DFT results

interstitial F at the asymmetric 52.2° grain boundary (3 -4 0)/(2 -11 10) (Σ75) in bcc Mo, site ranked 117 of 129 from the most stable by a learned potential, 0.67 solute atoms per nm²; r²SCAN; shortest F-Mo distance 2.05 Å; Bader charge of the F solute -0.81 e; Voronoi volume of the F solute 11.7 Å³